* InN (F-43m), +2% uniaxial strain along [111], other dimensions held: PET-OMat-S (machine-learned potential) E(ε) − E(0) 4.449 meV/atom, uniaxial stress (tension positive) 4.398 GPa
* CdZnSeTe (R3m), (10-10) in-plane biaxial strain of +1.2%: LDA V/N 27.3 Å^3/atom